{"compound": "K3AlGa2O6", "space_group": "C2/m", "method": "HSE06 hybrid DFT", "E_f [eV atom⁻¹]": -2.0}